DFT results

Q: What does r²SCAN give for the (10-11) surface of RaAs2O6 [P-31m] (13.9 Å film)?
A: The electron affinity (EA) is 3.08 eV.

Task: estimate the BEEF-vdW result for a (010) film of Y2ScRh3 (about 14 Å thick ({110} on the underlying cubic axes), with Pt for the outermost Rh).
Answer: work function Φ 3.49 eV

Task: estimate the SevenNet-l3i5 (machine-learned potential) result for V_Si^{×} in Ti3Ta3C4Si2 [P-3m1] (48-atom cell, from the pure elements).
Answer: formation enthalpy 1.77 eV

Task: estimate the HISS result for MoSi3C4 [Cm].
Answer: density of states within about 0.2 eV of the Fermi energy 0.100 states/eV per atom

Q: What does GW (G0W0 from PBE) give for a freestanding sheet of H2Cd2O3 [P-3m1] (1 layer)?
A: The calculated min. direct gap is 2.597 eV.

Task: estimate the r2SCAN+SOC result for the (010) surface of Ta2MoN3 [Pmc2_1] (8.9 Å film) (remark: doubtful: it includes the strain energy of another functional's geometry).
Answer: E_surf 2.98 J m⁻²

Task: estimate the HSE result for Ba2N (dibarium nitride) [R-3m] (remark: doubtful: it includes the strain energy of another functional's geometry).
Answer: heat of formation -0.46 eV/atom

Task: estimate the r²SCAN result for Pt_Mo in MoP2 (molybdenum diphosphide) [Cmc2_1] (1 in 12).
Answer: density of states within about 0.4 eV of the Fermi energy 0.215 states/eV per atom

Q: What does HSE give for MnSn2 [I4/mcm] (remark: doubtful)?
A: The net magnetic moment of the simulation cell (spin only) is 26.94 μB.

Task: estimate the r²SCAN result for Se_S in PtPS [P2_13] (1 in 16).
Answer: a-axis lattice constant 5.852 Å, mean nearest-neighbor distance dNN of the dopant site 2.285 Å and ΔV_atom/V_atom 0.544 %

Q: What does r²SCAN give for the (010) surface of MnRhP [Pnma] (3.6 Å film)?
A: The E_surf is 1.64 J m⁻².

Q: What does PBEsol+DMFT give for the (11-20) surface of Mn2ZnC [R-3m] (5.6 Å film)?
A: The calculated band gap is 0.00 eV.